First-principles data

## C1 Mo3 Os2 Si1 in Fd-3m, along: 1 0 0
PBEsol results
ideal strength in tension: 34.1 GPa
ε at σ_max in tension: 16 %